r2SCAN meta-GGA gives LiGaS2 (space group Pna21) a ∂Eg/∂p of 81.2 meV/GPa, a calculated hydrostatic deformation potential of the gap (dE_g/dlnV) of -3.83 eV, a calculated V(∂Eg^dir/∂V) of -3.83 eV and a K of 47.2 GPa. r2SCAN meta-GGA predicts that Bi3SbO7 (space group C2221) has a ∂Eg/∂p of 24.0 meV/GPa, a calculated hydrostatic deformation potential of the gap (dE_g/dlnV) of -3.04 eV and a K of 127 GPa. r2SCAN+rVV10 gives Ba3SrCa2S6 (space group C2/m) a ∂Eg/∂p of -39.5 meV/GPa, a calculated hydrostatic deformation potential of the gap (dE_g/dlnV) of 2.06 eV, a calculated V(∂Eg^dir/∂V) of 2.15 eV and a K of 52.1 GPa. r2SCAN+rVV10 predicts that Sn2TeSe3 (space group Pm) has a ∂Eg/∂p of -39.8 meV/GPa, a calculated hydrostatic deformation potential of the gap (dE_g/dlnV) of 0.94 eV, a calculated V(∂Eg^dir/∂V) of 0.26 eV and a K of 23.6 GPa. r2SCAN meta-GGA gives RbTiF5 (space group Imma) a ∂Eg/∂p of -2.6 meV/GPa, a calculated hydrostatic deformation potential of the gap (dE_g/dlnV) of 0.05 eV, a calculated V(∂Eg^dir/∂V) of -0.01 eV and a K of 18.5 GPa. r2SCAN+U gives V4O5F7 (space group P1) a ∂Eg/∂p of -20.1 meV/GPa, a calculated hydrostatic deformation potential of the gap (dE_g/dlnV) of 0.57 eV, a calculated V(∂Eg^dir/∂V) of 0.54 eV, a d ln M/d ln V of 0.14 and a K of 28.6 GPa. r2SCAN+U predicts that Mg3VO4 (space group P2/c) has a ∂Eg/∂p of 39.9 meV/GPa, a calculated hydrostatic deformation potential of the gap (dE_g/dlnV) of -6.83 eV, a calculated V(∂Eg^dir/∂V) of -6.83 eV, a d ln M/d ln V of 0.19 and a K of 171 GPa. r2SCAN meta-GGA gives YAM (yttrium aluminum monoclinic) a ∂Eg/∂p of 51.6 meV/GPa, a calculated hydrostatic deformation potential of the gap (dE_g/dlnV) of -6.68 eV, a calculated V(∂Eg^dir/∂V) of -6.05 eV and a K of 129 GPa.